{"compound": "H–Si(111) (one Si–H bond per surface Si)", "system": "band of the antisymmetric C-H stretch of CH3 bonded to C (6 modes per cell) at the reacting site after the step Si-H* + Hf(NEtMe)4 → Si-Hf(NEtMe)3* + HNEtMe, computational cell 1.2 nm² in area", "method": "GGA-PBEsol", "remark": "the product may have lower forms", "ω_harm (intensity-weighted mean) [cm⁻¹]": 3027}
{"compound": "dehydrated surface of amorphous SiO2 with strained, exposed silicon sites and free OH groups at 1.4 nm⁻²", "system": "gain peak (mostly the antisymmetric deformation of CH3 bonded to Si) in the infrared difference spectrum (after less before, reacting groups only, field normal to the surface, 20 cm-1 line width) of the step O-H* + SiMe3(NMe2) → O-SiMe3* + HNMe2, computational cell 1.5 nm² in area", "method": "r2SCAN+rVV10", "remark": "such values missed their lab check in r2SCAN+rVV10; one small patch, and a learned potential made the glass; the product may have lower forms", "harmonic vibrational frequency [cm⁻¹]": 1447}
{"compound": "β-Si3N4(0001) with NH2 and NH coverages of 6.0 and 6.0 nm⁻²", "system": "band of the rock of CH2 bonded to C and Si (mixed with the rock of CH3 bonded to C; the higher in wavenumber of 2 such; one mode per cell) at the reacting site after the step N-H* + Si(nPr)Cl3 → N-Si(nPr)Cl2* + HCl, computational cell 1.5 nm² in area", "method": "GGA-PBEsol", "remark": "such values missed their lab check in r2SCAN+rVV10; the product may have lower forms", "harmonic vibrational frequency [cm⁻¹]": 787}
{"compound": "ordered Hf0.5Zr0.5O2", "space_group": "Pc", "system": "zirconium monovacancy next to a hydrogen interstitial, polar orthorhombic phase, Hf and Zr in alternate (001) planes, charge -1, C1 symmetry, local vibrational mode: the 2nd highest of 3, a bend or wag of H across its bond to O", "method": "PBEsol at r2SCAN's lattice", "harmonic frequency [cm⁻¹]": 1001}
{"compound": "hydroxylated (-111)-oriented monoclinic HfO2 surface with 2.3 × 10¹⁴ terminal and 2.3 × 10¹⁴ bridging OH per cm²", "system": "band of the antisymmetric Hf-O stretch of O bonded to three Hf (mixed with the antisymmetric Hf-O stretch of O bonded to two Hf; one mode per cell) at the reacting site after the step O-H* + O-HfCl3* → (O)2HfCl2* + HCl (earlier: HfCl4 binds at O-H and loses Cl as HCl), computational cell 1.3 nm² in area", "method": "r2SCAN+rVV10", "remark": "such values missed their lab check in r2SCAN+rVV10; the product may have lower forms; less sure, as it couples to atoms that were held", "harmonic vibrational frequency [cm⁻¹]": 718, "harmonic frequency ω of the deuterated analog (D for H) [cm⁻¹]": 718}
{"compound": "fully passivated Ge(100)-2×1 with one OH on each dimer atom along one side of the row and one H on each along the other", "system": "band of the antisymmetric C-H stretch of CH3 bonded to N (the 2nd highest in wavenumber of 3 such; one mode per cell) at the reacting site after the step O-H* + Hf(NEtMe)4 → O-Hf(NEtMe)3* + HNEtMe, computational cell 1.3 nm² in area", "method": "rev-vdW-DF2", "remark": "the product may have lower forms", "harmonic vibrational frequency [cm⁻¹]": 2969}
{"compound": "hydroxylated α-Al2O3(0001) slab bearing 15.3 bridging OH per square nanometer of surface", "system": "gain peak (mostly the symmetric C-H stretch of CH3 bonded to O; the lower in wavenumber of 2 such) in the infrared difference spectrum (after less before, reacting groups only, field normal to the surface, 20 cm-1 line width) of the step O-H* + Hf(OMe)4 → O-Hf(OMe)3* + MeOH, computational cell 1.4 nm² in area", "method": "r2SCAN+rVV10", "remark": "such values missed their lab check in r2SCAN+rVV10; the product may have lower forms", "harmonic vibrational frequency [cm⁻¹]": 2911}
{"compound": "bilayer-stepped 4H-SiC(000-1) surface covered with adsorbed hydrogen", "system": "band of the Si-H stretch of SiH bonded to three C (2 modes per cell) at the reacting site before the step H* + H* → H2(g) (at two neighbouring atoms of a step's edge (Si-H and Si-H); with very narrow terraces), computational cell 2.6 nm² in area", "method": "r2SCAN+rVV10", "ω_harm (intensity-weighted mean) [cm⁻¹]": 2137, "ν_anh (Morse estimate) [cm⁻¹]": 2057, "harmonic frequency ω of the deuterated analog (D for H) [cm⁻¹]": 1537}
{"compound": "2H-WSe2", "system": "tungsten monovacancy next to a hydrogen interstitial, 2H polytype, at the measured lattice, charge -1, C2v symmetry, local vibrational mode: the 2nd highest of 3", "method": "r2SCAN meta-GGA", "remark": "the ground state's spin is unsure; may depend on the cell's size and k-points", "harmonic frequency [cm⁻¹]": 1256, "harmonic vibrational frequency of the deuterated defect (H → D) [cm⁻¹]": 891}
{"compound": "GaN(0001) with 0.75 ML NH2 and 0.25 ML NH3 on the top-layer Ga atoms", "system": "band of the antisymmetric N-H stretch of weakly hydrogen-bonded NH2 bonded to Ga (the higher in wavenumber of 2 such; 3 modes per cell), computational cell 1.0 nm² in area", "method": "GGA-PBEsol", "remark": "the slab has an unscreened polarization field", "ω_harm (intensity-weighted mean) [cm⁻¹]": 3447}
{"compound": "AlN(10-10) with all Al on-top sites singly occupied by NH2 and all N on-top sites by H", "system": "band of the antisymmetric N-H stretch of weakly hydrogen-bonded NH2 bonded to Al (3 modes per cell) at the reacting site after the step N-H* + HfCl4 → N-HfCl3* + HCl, computational cell 0.9 nm² in area", "method": "GGA-PBEsol", "remark": "the product may have lower forms", "ω_harm (intensity-weighted mean) [cm⁻¹]": 3451}
{"compound": "InGaZnO4 (indium gallium zinc oxide)", "space_group": "P2/m", "system": "silicon-for-gallium substitution next to zinc on the gallium site, Ga and Zn ordered in rows, charge 0, C1 symmetry, local vibrational mode: the 2nd highest of 4", "method": "r2SCAN meta-GGA", "remark": "its lab check passed, but had no case like this", "harmonic frequency [cm⁻¹]": 865, "harmonic vibrational frequency with silicon-30 substituted for the defect's silicon-28 atom [cm⁻¹]": 854, "ω_harm (¹⁶O→¹⁸O, one O at 1.64 Å from defect Si) [cm⁻¹]": 850}
{"compound": "gaseous GeI2⁻", "system": "doublet, anion of: diiodogermylene", "method": "ωB97X-D3(BJ)", "ω_harm (mode 1 of 3, numbered by increasing wavenumber) [cm⁻¹]": 61, "ω_harm (mode 2 of 3, numbered by increasing wavenumber) [cm⁻¹]": 194, "ω_harm (mode 3 of 3, numbered by increasing wavenumber) [cm⁻¹]": 206}
{"compound": "monoclinic ZrO2", "space_group": "P2_1/c", "system": "carbon-for-oxygen substitution next to a silicon-for-zirconium substitution, charge +2, at a 3-fold site of O, C1 symmetry, local vibrational mode: the highest of 2", "method": "HSE06 at r2SCAN's lattice", "remark": "its lab check passed, but had no case like this", "harmonic frequency [cm⁻¹]": 1056}
{"compound": "hydrogen-covered (100) face of Si0.5Ge0.5 (2×1 phase, one H bound to each dimer atom)", "system": "band of the bend of GeH bonded to Ge and two Si (2 modes per cell) at the reacting site after the step Si-H* + HfCl4 → Si-HfCl3* + HCl, computational cell 1.2 nm² in area", "method": "r2SCAN+rVV10", "remark": "one random arrangement of the alloy; the product may have lower forms", "ω_harm (intensity-weighted mean) [cm⁻¹]": 564, "harmonic frequency ω of the deuterated analog (D for H) [cm⁻¹]": 402}